First-principles data

Task: estimate the DD-PBE0 on HSE06 geometries result for Al on Sn's site next to In on Sn's site in rutile SnO2 [P42/mnm] (charge -1, spin 1/2, about Cs symmetry, nucleus: Sn with 6 O at 2.05 to 2.07 Å, 4.83 Å from the atom with the most spin) (remark: the isotropic part lacks core polarization).
Answer: isotropic ¹¹⁹Sn hyperfine coupling constant A_iso 11.8 MHz and A_dip(¹¹⁹Sn) (A∥ = A_iso + 2A_dip) 0.40 MHz